Computed values

r²SCAN+U gives Ni2InGaO5 (space group P-1) an atomic volume of 10.7 Å³/atom.
DFT-r2SCAN predicts that SrCa2BiN3 (space group C2/m, No. 12) has an atomic volume of 21.6 Å³/atom.
DFT-r2SCAN predicts that Ti3NbGe2 (space group I4mm, No. 107) has an atomic volume of 16.3 Å³/atom.
r²SCAN+rVV10 gives GdNbSiN4 (space group Cc) an atomic volume of 14.5 Å³/atom.